formula  symmetry  method  elastic constant C44 [GPa]  polycrystalline Poisson's ratio ν (Hill average)  polycrystalline longitudinal sound velocity [km/s]  transverse acoustic velocity v_T in polycrystalline form [km/s]  Debye temperature derived from elastic moduli [K]
CoNi3  I4/mmm  PET-OMat-S (machine-learned potential)  134.9  0.284  5.955  3.271  491.4
SnGe  P63mc  PET-OMAD-S (machine-learned potential)  21.59  0.285  3.804  2.086  226.7